Simulation summary

tetragonal Ni2W(CN)8 (I4/mcm, #140), (211) surface, C-terminated, with N, C and C beneath, from the bulk band edges
functional: HSE06 hybrid DFT
E_vac − E_CBM: 3.71 eV

MgCd3O4 (P-43m), (110) surface, ending in MgCdO2 over O, from the bulk band edges
functional: HSE06 hybrid DFT
E_vac − E_CBM: 4.73 eV